Computed values

We ran r2SCAN+rVV10 on the band of the antisymmetric Si-O stretch of O bonded to two Si (mixed with the Si-O stretch of OH bonded to Si; bend of OH bonded to Si; the lower in wavenumber of 2 such; 2 modes per cell) at the reacting site after the step O-H* + O-Si(nPr)Cl2* → (O)2Si(nPr)Cl* + HCl (earlier: Si(nPr)Cl3 binds at O-H and loses Cl as HCl) on amorphous SiO2 surface with 4.1 OH groups per nm² (1.5 nm² cell) (remark: such values missed their lab check in r2SCAN+rVV10; one small patch, and a learned potential made the glass; the product may have lower forms) and found that its intensity-weighted band centre (harmonic) is 951 1/cm and its harmonic wavenumber with deuterium substituted for hydrogen is 899 1/cm.